Formula  Space group  System  Method  Remark  Result
one extra H2O molecule (intact or dissociated into two OH groups) in amorphous In-Ga-Zn-O (In:Ga:Zn = 1:1:2)  -  at a site beside a void where it rests at charge 0 as two hydroxyls, with O bonded to Ga at 1.87 Å, Zn at 2.03 Å, and O bonded to Zn at 2.04 Å, Zn at 2.19 Å, In at 2.19 Å  DFT (r2SCAN)  a learned potential made the glass; not checked against measurements, and a related check on crystals missed; one site in one model; includes a lasting rearrangement of the glass  relative energy of the two-OH form (intact molecule taken as zero) -0.24 eV
TiSi  Pnma  free-standing 0.91 nm thick (010) film, 5 atomic layers, 300 K, current along [001]  DFT (r2SCAN)  not checked against measurements; very sensitive to the Fermi level  ballistic Landauer conductance per unit width at μ − EF = -0.2 eV 3.30 G₀/nm; ballistic Landauer conductance per unit width at μ − EF = -0.1 eV 2.83 G₀/nm; ballistic Landauer conductance per unit width at μ − EF = +0.1 eV 3.93 G₀/nm; ballistic Landauer conductance per unit width at μ − EF = +0.2 eV 5.76 G₀/nm
the aqueous equilibrium [Ru(H2O)6]³⁺ + NO2⁻ ⇌ [Ru(NO2)(H2O)5]²⁺ + H2O  -  ligand, in any protonation state: nitrite  ωB97M-V/SMD//B3LYP-D4 with no outer waters  this method missed its lab check; the method's mean absolute error on like measurements is 8.1 log units  log10 K_assoc at T = 25 °C 14.3; standard Gibbs free energy of reaction at 25 °C -81.7 kJ/mol
4-atom Cu cluster on bare β-Si3N4(0001)  -  unreacted with the surface  rev-vdW-DF2  the same calculation in r2SCAN+rVV10 missed its lab check; the surface is metastable, as it has a lower form  energy of the heaped or upright form less the flat-lying form 0.44 eV
gaseous MoClBr4⁻  -  triplet, anion of: tetrabromochloromolybdenum  ωB97X-D3(BJ)  -  net atomic charge of molybdenum in the Hirshfeld scheme 0.43 e; net atomic charge of chlorine in the Hirshfeld scheme -0.23 e; minimum Hirshfeld charge on a single Br atom -0.38 e; maximum Hirshfeld partial charge among the Br atoms -0.22 e; Hirshfeld atomic spin population of molybdenum 1.66; Hirshfeld atomic spin population of chlorine 0.05
substitutional point defect W_N in an unsupported h-BN monolayer  -  -  hybrid DFT (HSE06)  such sites, shapes and spins missed their lab check  shortest W–B bond length, charge state -1 2.09 Å; Bader net charge on tungsten in charge state -1 0.02 e
GaAl7N8  Cm  Mg on Ga's site, an ordered alloy  DD-RSH-CAM  -  d_min(Mg–N), q = 0 1.98 Å; Δr(Mg) from the lattice site, q = 0 0.13 Å; d_min(Mg–N), q = -1 2.02 Å; Δr(Mg) from the lattice site, q = -1 0.02 Å
second transition state in the aqueous cleavage of the Si-O bond of SiH2(OSiH3)-OSiH3 (a cluster model of hydrogen silsesquioxane) by water  -  3 further explicit waters, in pure water, associative path; at this point: H transfer  B3LYP-D4/C-PCM  -  Si–O_LG distance (LG: leaving group) 1.774 Å; imaginary-mode frequency νi (magnitude) 448 cm^-1
gas-phase ligand exchange Mo(N(CH3)2)4 + Al(CH3)2Cl → Mo(N(CH3)2)3Cl + Al(N(CH3)2)(CH3)2  -  -  ωB97X-D3(BJ)  -  newly formed Mo–Cl bond distance in product 1 2.31 Å; BO_Mayer(Mo–Cl) of the new bond in product 1 0.95; first product's Hirshfeld charge on molybdenum 0.60 e; length of the newly formed Al–N bond in the second product 1.78 Å; Al–N Mayer bond order in the second product (new bond) 1.14; Hirshfeld charge at the Al center of the second product 0.57 e
gaseous Sn(OtBu)3⁺  -  singlet, cation of: tris(tert-butoxo)tin  ωB97X-D3(BJ)  -  net atomic charge of tin in the Hirshfeld scheme 0.91 e; Hirshfeld charge on each tert-butoxo ligand 0.03 e
gaseous WCl5(NHMe)  -  name: pentachloro(methylamido)tungsten  PBE0-D3(BJ)//ωB97X-D3(BJ)  not checked against measurements  vertical ionization potential 9.71 eV; vertical electron affinity EA_v 3.39 eV; electron affinity (adiabatic) 3.63 eV; first VDE of the corresponding monoanion 3.79 eV
gas-phase dissociation SnH2(OMe)⁻ → SnH2⁻ + OCH3  -  -  ωB97M-V//ωB97X-D3(BJ)  not checked against measurements  ΔE of dissociation at 0 K 3.17 eV